Computed values

Task: estimate the PET-OMat-S (machine-learned potential) result for a (110)-oriented Ta₂MnFe surface (Fm3̄m, #225) (4.3 Å film).
Answer: E_surf 2.42 J/m^2

Task: estimate the PET-OMat-S (machine-learned potential) result for a (0001)-oriented Ta₃S₄ surface (P6₃/m, #176) (5.0 Å film).
Answer: E_surf 0.96 J/m^2

Q: What does vdW-DF give for the (110) surface of ScPt2Zn (P4/mmm) (4.7 Å film)?
A: The E_surf is 1.18 J/m^2.

Q: What does MACE-MPA-0 (machine-learned potential) give for a (010)-oriented Ti₂WCo₃Ge₃ surface (Amm2, #38) (5.2 Å film)?
A: The E_surf is 2.21 J/m^2.

Task: estimate the DFT (PBEsol) result for a (112̄0)-oriented Ru₂PtNi surface (R3m, #160) (6.7 Å film).
Answer: E_surf 2.79 J/m^2

Task: estimate the MACE-MPA-0 (machine-learned potential) result for a (110)-oriented CoAgAl surface (I4mm, #107) (8.2 Å film).
Answer: E_surf 1.40 J/m^2

Q: What does DFT (PBEsol) give for a (100)-oriented SrScPt₂Zn surface (I4̄m2, #119) (8.3 Å film)?
A: The E_surf is 1.14 J/m^2.

Task: estimate the hybrid DFT (HSE06) result for a (001)-oriented Ti₂NbPd₈ surface (C2/m, #12) (12.0 Å film) (remark: doubtful: it includes the strain energy of another functional's geometry).
Answer: E_surf 1.84 J/m^2